{"formula": "baddeleyite (zirconium(IV) oxide)", "case": "(La_Zr + Nb_Zr) complex, in its lowest form at each charge", "xc": "r²SCAN", "remark": "its two charges lie on unlike sites or axes; not checked against measurements", "ε(0/−1) − E_v [eV]": 3.38, "pressure derivative of the (0/-1) level position above the valence-band maximum [meV/GPa]": 11, "∂(E_CBM − ε(0/-1))/∂P [meV/GPa]": -10}
{"formula": "gas-phase conversion of IrF6 to Ir(CH3S)F5 via protonolysis by CH3SH with release of HF", "xc": "transition-state theory with Eckart tunneling on r²SCAN-D4//ωB97X-D3(BJ)", "remark": "the same calculation in ωB97M-V missed its lab check on rates; one step's saddle wasn't found in DFT; needs a change of spin, so may be far slower; strong spin-orbit coupling is left out", "log10 of the high-pressure-limit rate constant (cm³ molecule⁻¹ s⁻¹) at 100 °C on the quartet surface": -20.4, "log10 of the high-pressure-limit rate constant (cm³ molecule⁻¹ s⁻¹) at 200 °C on the quartet surface": -18.7, "log10 of the high-pressure-limit rate constant (cm³ molecule⁻¹ s⁻¹) at 300 °C on the quartet surface": -17.6, "log10 of the high-pressure-limit rate constant (cm³ molecule⁻¹ s⁻¹) at 400 °C on the quartet surface": -16.8}
{"formula": "COOH on CH2CHCH2-precovered Ru(0001) (2.9 CH2CHCH2/nm²)", "case": "1.02 nm² cell", "xc": "RPBE//rev-vdW-DF2", "remark": "the same calculation in rev-vdW-DF2 missed its lab check on clean surfaces", "E_f [H2O(g)/CH4(g)/H2(g) reference] [eV]": 2.28, "adsorption energy relative to that on the clean surface (positive = destabilized) [eV]": 0.40}
{"formula": "zircon (ZrSiO4)", "case": "point defect Ti_Si", "xc": "DD-RSH-CAM", "remark": "less sure for a partly filled d or f shell; a charge may not be stable; the carriers may be the host's own; this method missed its lab check", "ε(−1/−2) − E_v [eV]": 7.72, "E_c − ε(−1/−2) [eV]": 0.28}
{"formula": "one F atom on free-standing graphene with a trivacancy", "xc": "r²SCAN+rVV10", "remark": "r2SCAN+rVV10 missed the one such barrier measured; only between two bound sites, not for getting free; leaving the opening costs more", "penetration barrier through the sheet from the landing site [eV]": 0.11}
{"formula": "Co", "sg": "P63/mmc", "case": "free-standing 0.79 nm thick (0001) film, 4 atomic layers, with 9.6 N atoms/nm² adsorbed in an ordered layer on the top face", "xc": "PBEsol", "z(N) − z(highest film atom) [angstrom]": 0.98, "d_min(N_ads–Co) [angstrom]": 1.73}
{"formula": "Co substituting for Si at the coincidence interface of tetragonal WSi2(110) with Si-terminated 3C-SiC(111)", "case": "one solute atom per 0.71 nm², matched at 4:9 surface cells, rotated by 0.2°, SiC strained by -1.7% and -2.5%", "xc": "r²SCAN", "remark": "not checked against measurements; an idealized interface, with no sites tried inside the SiC; may not be fully relaxed; includes a transfer of charge that parted faces wouldn't have", "energy change on moving a substitutional solute atom from bulk WSi2 to the SiC fracture surface [eV]": 0.06}
{"formula": "wurtzite ZnO", "sg": "P63mc", "case": "Cu on Zn's site next to Li on Zn's site, charge -1, spin 1/2, about Cs symmetry, nucleus: O with 3 Zn at 1.95 to 1.96 Å and 1 Cu at 2.00 Å, 2.0 Å from the atom with the most spin", "xc": "PBEsol on HSE06 geometries", "isotropic ¹⁷O HFCC [MHz]": -2.22, "¹⁷O dipolar hyperfine coupling T (A∥ = a_iso + 2T) [MHz]": -5.85, "N↑ − N↓ in the atom's Voronoi cell [electrons]": 0.034}
{"formula": "AlN(10-10), with one OH on each top Al and one H on each top N, after replacing 6.5 OH per nm² by Br", "case": "0.93 nm² cell", "xc": "rev-vdW-DF2//r²SCAN+rVV10", "remark": "the starting surface has a lower form", "vacuum-level shift ΔE_vac from the unmodified surface, with the slab-interior potential as reference [eV]": 1.33}
{"formula": "lone Pt adatom at a step of Ni(100) whose edge runs along a close-packed row", "xc": "transition-state theory on RPBE", "remark": "the same calculation in r2SCAN+rVV10 missed its lab check on barriers; the search for paths was incomplete; a saddle lies slightly off the traced path", "terrace diffusion hop rate per path at 25 °C [s⁻¹]": 0.00057, "terrace diffusion hop rate per path at 100 °C [s⁻¹]": 0.78, "terrace diffusion hop rate per path at 250 °C [s⁻¹]": 2900, "terrace diffusion hop rate per path at 400 °C [s⁻¹]": 280000}
{"formula": "AlIr", "sg": "Pm-3m", "case": "manganese diffusing by the vacancy mechanism, on Ir's site, paired with a vacancy of Ir", "xc": "optB86b-vdW on r²SCAN geometries", "remark": "not checked against measurements; an upper bound; activation energies built on it missed their lab check", "activation energy for migration in three dimensions [eV]": 4.39, "peak energy of the highest impurity–vacancy exchange step, measured from the most strongly bound impurity–vacancy pair [eV]": 3.06}
{"formula": "fluorinated m-HfO2(-111) slab with F coverage of 18.3 nm⁻²", "case": "recoil ejection of F from the surface, kick along the outward normal to the F atom, which has 1 F-Hf bond to the surface and is outermost, 1.31 nm² cell at 0 K", "xc": "r²SCAN+rVV10 on r²SCAN geometries", "remark": "not checked against measurements", "neutral F removal energy at frozen geometry [eV]": 7.22}